Computed values

[LDA] CdCuSi (space group F-43m): lowest q = 0 optical phonon frequency ν_opt (minus sign if imaginary) = 112.2 cm^-1
[r²SCAN+rVV10] ordered Sn0.5Ge0.5O (space group P4/nmm), +2% uniaxial strain along [100], other dimensions held (remark: doubtful): lowest q = 0 optical phonon frequency ν_opt (minus sign if imaginary) = -105.2 cm^-1
[PBEsol] InAl5As3Sb3 (space group P3m1), -0.5% biaxial strain in the (11-20) plane: lowest q = 0 optical phonon frequency ν_opt (minus sign if imaginary) = 31.72 cm^-1
[Stillinger-Weber (force field)] Cd5SSe3Te (space group R3m), -2.4% uniaxial strain along [11-20]: lowest q = 0 optical phonon frequency ν_opt (minus sign if imaginary) = 37.73 cm^-1